## SnAlPd2 (P4/mmm, tetragonal)
DFT (r2SCAN) results
colour CIELAB (L*): 85
colour CIELAB (a*): 0.00
colour CIELAB (b*): 9
colour CIELAB (C*): 9

## IrCo3 (P63/mmc, hexagonal)
DFT (r2SCAN) results
colour CIELAB (L*): 85
colour CIELAB (a*): 0.00
colour CIELAB (b*): -3
colour CIELAB (C*): 3

## Sn3Pt4LaSr2 (P-4m2, tetragonal)
DFT (r2SCAN) results
colour CIELAB (L*): 76
colour CIELAB (a*): 2
colour CIELAB (b*): 7
colour CIELAB (C*): 7

## Co2Mn (Cmcm, orthorhombic)
DFT (r2SCAN) results
colour CIELAB (L*): 78
colour CIELAB (a*): 0.00
colour CIELAB (b*): 2
colour CIELAB (C*): 2

## GaRhNiV (I-4m2, tetragonal)
DFT (r2SCAN) results
colour CIELAB (L*): 80
colour CIELAB (a*): -1
colour CIELAB (b*): -1
colour CIELAB (C*): 1

## Co2CuSe4 (C2/m, monoclinic)
DFT (r2SCAN) results
colour CIELAB (L*): 79
colour CIELAB (a*): -3
colour CIELAB (b*): 7
colour CIELAB (C*): 8

## NiMoZr2 (P4/mmm, tetragonal)
DFT (r2SCAN) results
colour CIELAB (L*): 80
colour CIELAB (a*): 0.00
colour CIELAB (b*): 5
colour CIELAB (C*): 5

## Pd3HfMg2 (P4/mmm, tetragonal)
DFT (r2SCAN) results
colour CIELAB (L*): 77
colour CIELAB (a*): 2
colour CIELAB (b*): 5
colour CIELAB (C*): 6

## Pt2Pd2Rh (R-3m, rhombohedral)
DFT (r2SCAN) results
colour CIELAB (L*): 88
colour CIELAB (a*): 1
colour CIELAB (b*): 1
colour CIELAB (C*): 2

## Zn2AuSc3 (P-3m1, trigonal)
DFT (r2SCAN) results
colour CIELAB (L*): 73
colour CIELAB (a*): 1
colour CIELAB (b*): 4
colour CIELAB (C*): 4

## Zn17Er2 (R-3m, rhombohedral)
DFT (r2SCAN) results
colour CIELAB (L*): 82
colour CIELAB (a*): 1
colour CIELAB (b*): -6
colour CIELAB (C*): 6

## Rh4Pd3BaO12 (Im-3, cubic)
DFT (r2SCAN) results
colour CIELAB (L*): 65
colour CIELAB (a*): -4
colour CIELAB (b*): -7
colour CIELAB (C*): 8

## AlAu3Ag2 (Cmmm, orthorhombic)
DFT (r2SCAN) results
colour CIELAB (L*): 88
colour CIELAB (a*): 4
colour CIELAB (b*): 3
colour CIELAB (C*): 4

## Co4TiZr (F-43m, cubic)
DFT (r2SCAN) results
colour CIELAB (L*): 80
colour CIELAB (a*): 2
colour CIELAB (b*): -1
colour CIELAB (C*): 3

## Sn3PdRh2Sc3 (P-62m, hexagonal)
DFT (r2SCAN) results
colour CIELAB (L*): 76
colour CIELAB (a*): 1
colour CIELAB (b*): 2
colour CIELAB (C*): 2

## Zr2As2TeS (Imm2, orthorhombic)
DFT (r2SCAN) results
colour CIELAB (L*): 72
colour CIELAB (a*): -1
colour CIELAB (b*): 3
colour CIELAB (C*): 3